DFT results

crystal, space group, case, expt., method, remark, result
Al7CuCa2, P4mm, -, -, DFT-PBEsol, -, cell parameter a 4.144 angstrom; cell parameter along the c axis 11.35 angstrom
Si2CGe, R3m, "(11-20) surface, 10.0 Å film", -, revPBE, doubtful: it includes the strain energy of another functional's geometry, surface energy per unit area 0.15 J m⁻²
TiSiO4, Cmmm, "O-site Cl (next to 1 Si and 2 Ti), substituted fraction x = 1/16", -, DFT-PBEsol, doubtful, ΔE_sub 4.28 eV
Pt5La, P6/mmm, "Pt-site Cu (6-fold site), 10% Cu-doped", -, SCAN, -, electronic density of states near the Fermi level (within about 0.4 eV) 0.596 states/eV per atom
SnSiO4, Cmmm, "P substituting for O (3-fold site), 1 in 16", -, DFT-PBE, -, cell parameter a 6.142 angstrom; lattice constant b 7.164 angstrom; cell parameter along the c axis 3.189 angstrom; average nearest-neighbor distance at the doped site 2.256 angstrom; relative variation of the volume per atom 14.32 %
spinel Mg2GeO4, -, "neutral Ge-site vacancy, 28-atom supercell", -, BLYP+D3, -, total spin moment per cell 4 μ_B
MoP, P3m1, "As substituting for P, 1 in 18", -, DFT (LDA), doubtful: it includes the strain energy of another functional's geometry, ΔE_sub 1.06 eV
GeSiO4, Pc, -, -, PET-OMAD-S (machine-learned potential), -, atomic volume 15.3 Å^3/atom
Co2Pd, P-3m1, "Zn substituting for Co, 5.56% Zn", -, DFT-PBE, -, cell parameter a 2.638 angstrom; cell parameter along the c axis 6.312 angstrom; average distance from the dopant site to its 12 nearest neighbors 2.646 angstrom; relative variation of the volume per atom 0.852 %
Pt2B(10-10) surface, P6_3/mmc, thickness t = 5.1 Å, -, DFT-PBE, -, work function φ 5.59 eV
W3Ti3C5, Cm, "Ti-site Hf (site 1 of 2), substituted fraction x = 1/9", -, DFT-PBEsol, -, ΔE_sub 0.30 eV
fcc Ca, -, -, bulk modulus 18.4 GPa (fcc), MACE-MPA-0 (machine-learned potential), -, compression modulus 16 GPa